First-principles data

Compound, Case, Method, Remark, Result
gaseous MoCl4(NCMe), name: (acetonitrile)tetrachloromolybdenum, G0W0@ωB97X-D3(BJ)//ωB97X-D3(BJ), not checked against measurements, "binding energy of occupied level 7, counted from the highest, with levels of like energy grouped 11.9 eV; binding energy of occupied level 8, counted from the highest, with levels of like energy grouped 12.2 eV; binding energy of occupied level 9, counted from the highest, with levels of like energy grouped 12.4 eV; binding energy of occupied level 10, counted from the highest, with levels of like energy grouped 12.7 eV; binding energy of occupied level 11, counted from the highest, with levels of like energy grouped 13.1 eV; binding energy of occupied level 12, counted from the highest, with levels of like energy grouped 13.4 eV"
gaseous Co(NO), name: nitrosylcobalt, G0W0@ωB97X-D3(BJ)//ωB97X-D3(BJ), not checked against measurements; a ground state's spin is unsure; spin-contaminated; lacks the spin-orbit correction, "binding energy of occupied level 7, counted from the highest, with levels of like energy grouped 10.4 eV; binding energy of occupied level 8, counted from the highest, with levels of like energy grouped 10.6 eV; binding energy of occupied level 9, counted from the highest, with levels of like energy grouped 11.1 eV; binding energy of occupied level 10, counted from the highest, with levels of like energy grouped 11.4 eV; binding energy of occupied level 11, counted from the highest, with levels of like energy grouped 14.0 eV; binding energy of occupied level 12, counted from the highest, with levels of like energy grouped 15.6 eV"
gaseous Rh(C2H4)(CO), name: carbonyl(ethylene)rhodium, G0W0@ωB97X-D3(BJ)//ωB97X-D3(BJ), not checked against measurements, "binding energy of occupied level 7, counted from the highest, with levels of like energy grouped 11.1 eV; binding energy of occupied level 8, counted from the highest, with levels of like energy grouped 13.0 eV; binding energy of occupied level 9, counted from the highest, with levels of like energy grouped 14.6 eV; binding energy of occupied level 10, counted from the highest, with levels of like energy grouped 15.3 eV; binding energy of occupied level 11, counted from the highest, with levels of like energy grouped 15.5 eV; binding energy of occupied level 12, counted from the highest, with levels of like energy grouped 16.1 eV"
gaseous C2F, name: fluoroethynyl radical, G0W0@ωB97X-D3(BJ)//ωB97X-D3(BJ), not checked against measurements, "binding energy of occupied level 7, counted from the highest, with levels of like energy grouped 19.9 eV; binding energy of occupied level 8, counted from the highest, with levels of like energy grouped 22.6 eV; binding energy of occupied level 9, counted from the highest, with levels of like energy grouped 25.1 eV; binding energy of occupied level 10, counted from the highest, with levels of like energy grouped 25.9 eV"